Calculated properties

Q: What does HSE06 give for Ra3V2S8 in R-3m?
A: The calculated Eg (direct) is 2.43 eV, the calculated Eg (with SOC) is 2.25 eV and the calculated spin-orbit-corrected direct band-gap energy is 2.43 eV.

Q: What does r²SCAN give for K2CdNp3O12 in C2/m?
A: The calculated Eg (direct) is 0.67 eV and the calculated Eg (with SOC) is 0.44 eV.

Task: estimate the HSE06 result for Cs4CdZnPb2 in C2/m.
Answer: calculated Eg (direct) 0.64 eV, calculated Eg (with SOC) 0.61 eV and calculated spin-orbit-corrected direct band-gap energy 0.76 eV

Q: What does HSE06 give for NaB3SeO7 in P21/c?
A: The calculated Eg (direct) is 6.12 eV and the calculated Eg (with SOC) is 6.10 eV.

Q: What does HSE06 give for SrGe3S4 in Pm?
A: The calculated Eg (direct) is 1.22 eV and the calculated Eg (with SOC) is 1.19 eV.

Q: What does HSE06 give for TlCrP2Se7 in C2?
A: The calculated Eg (direct) is 2.19 eV and the calculated Eg (with SOC) is 2.09 eV.

Task: estimate the HSE06 result for CaLaAgFeO6 in Pc.
Answer: calculated Eg (direct) 1.63 eV

Task: estimate the HSE06 result for murdochite-type Ni6MnO8 in Fm-3m.
Answer: calculated Eg (direct) 3.69 eV

Task: estimate the HSE06 result for KAgGeF6 in P312.
Answer: calculated Eg (direct) 4.97 eV, calculated Eg (with SOC) 4.82 eV and calculated spin-orbit-corrected direct band-gap energy 4.85 eV

Q: What does r2SCAN+rVV10 give for Cs3YbBr6 in P42/m?
A: The calculated Eg (direct) is 0.44 eV and the calculated Eg (with SOC) is 0.32 eV.

Task: estimate the r2SCAN+rVV10 result for K4Na2BiAs in P-6m2.
Answer: calculated Eg (direct) 0.37 eV and calculated Eg (with SOC) 0.00 eV

Q: What does HSE06 give for C8H8CuN14O4 in P21/c?
A: The calculated Eg (direct) is 4.40 eV.

Q: What does HSE06 give for C8H17N5O5Zn in C2?
A: The calculated Eg (direct) is 6.09 eV and the calculated Eg (with SOC) is 6.06 eV.

Q: What does HSE06 give for C15H20ClNO3 in P-1?
A: The calculated Eg (direct) is 4.70 eV and the calculated Eg (with SOC) is 4.68 eV.

Task: estimate the HSE06 result for NaYbMnS3 in P21/m.
Answer: calculated Eg (direct) 0.56 eV

Q: What does HSE06 give for Na2MnN2 in Ibam?
A: The calculated Eg (direct) is 2.59 eV.